Calculated properties

- sublimation Ga2(tBu)2(NEtMe)2Cl2(s) → Ga2(tBu)2(NEtMe)2Cl2(g), hypothetical P4̄21c molecular crystal with 4 formula units in the primitive cell, packing taken from the Al analog: rev-vdW-DF2 (remark: this method missed its lab check on differences between like compounds; this functional's sublimation energies depend on the pseudopotentials) sublimation energy excluding zero-point and thermal contributions 126.3 kJ mol⁻¹, sublimation enthalpy at 298 K from the static energy with a −2RT correction 121.4 kJ mol⁻¹, cohesive energy of the crystal relative to unrelaxed molecules 129.1 kJ mol⁻¹, conformational energy change from the in-crystal to the relaxed gas-phase geometry -2.8 kJ mol⁻¹
- fluorite-type CoSi2 [Fm-3m], Hf on Co's site: GGA-PBEsol (remark: not checked against measurements) change in defect formation energy at -1.5% volumetric strain under hydrostatic deformation 285 meV, change in defect formation energy at +1.5% volumetric strain under hydrostatic deformation -280 meV, strain-induced change in formation energy for the most favourable defect orientation, (001) biaxial strain of -2% -13 meV, strain-induced change in formation energy for the most favourable defect orientation, (001) biaxial strain of +2% -893 meV, strain-induced shift in formation energy for the lowest-energy defect orientation, uniaxial stress along [100], -1% strain -148 meV, strain-induced shift in formation energy for the lowest-energy defect orientation, uniaxial stress along [100], +1% strain -138 meV
- Yb-doped wurtzite AlN with Yb on 16.7% of cation sites, fully relaxed, single Al₄₀Yb₈N₄₈ SQS: r²SCAN (remark: not checked against measurements) a-axis lattice constant 3.216 Å, unit-cell edge c 5.062 Å
- gaseous RuF4, name: ruthenium tetrafluoride: ωB97X-D3(BJ) centre-to-ligand Ru–F distance 1.836 Å, θ_min(F–Ru–F) 91 deg, ∠(F–Ru–F)_max 162 deg
- gas-phase electron-impact dissociative ionization e + Mo(NH₂)₄ → Mo(NH₂)₃⁺ + NH₂ + 2e: PBE0-D3(BJ)//ωB97X-D3(BJ) (remark: not checked against measurements) 0 K thermochemical threshold energy 9.51 eV
- gaseous SnH(thf), name: hydrido(tetrahydrofuran)tin: ωB97M-V//ωB97X-D3(BJ) (remark: not checked against measurements) IP_ad 5.71 eV
- TiN(111), with a full layer of O in the places of the next N, band of the symmetric Ti-O stretch of O bonded to three Ti (the highest in wavenumber of 3 such; one mode per cell), computational cell 0.9 nm² in area: r2SCAN+rVV10 (remark: such values missed their lab check in r2SCAN+rVV10; an idealized termination) band position (harmonic approximation) 615 cm^-1
- 2,2,6,6-tetramethyl-3,5-heptanedione (enol) adsorbed on amorphous SiO2 with 4.1 Si-CH3 per nm², not dissociated, surface concentration 0.34E14 cm-2: r2SCAN+rVV10 (remark: one small patch, and a learned potential made the glass; at best metastable, as a reacted form is lower in r2SCAN+rVV10) shortest nonbonded H···C distance between adsorbate H and surface C 2.66 Å